{"compound": "TiW3", "space_group": "Ama2", "method": "r2SCAN+SOC", "density of states within about 0.2 eV of the Fermi energy [states/eV per atom]": 0.827}